First-principles data

r2SCAN+rVV10 gives the reaction C6H13S* → C6H13* + S* at a full inhibitor layer of hexanethiol (bound by HexSH → C6H13S* + ½ H2; 5.7 per nm²) on clean Ru(0001) surface (1.57 nm² supercell) a net Bader charge of the reacting Ru atom at the TS of 0.13 e, a net Bader charge of the reacting C atom at the TS of -0.15 e and a net Bader charge of the reacting S atom at the TS of -0.46 e.